{"compound": "delta-tungsten mononitride", "space_group": "P-6m2, No. 187", "system": "uniaxial ε_[1-100] = +1%, ε⊥ = 0", "method": "PET-OMat-S (machine-learned potential)", "remark": "without LO-TO splitting", "maximum zone-center phonon frequency (no LO-TO splitting) [cm⁻¹]": 384}